Calculated properties

Formula; Method; Remark; Log10 of the backward rate constant in s⁻¹ (300 °C, per site at unit coverages)
the reaction BCl2* → BCl* + Cl* on Mo(321); harmonic transition-state theory on optB88-vdW//rev-vdW-DF2; "the same calculation in rev-vdW-DF2 missed its lab check on barriers; no saddle, as the path falls straight to the products; a reactant or product has no intact minimum"; -3.6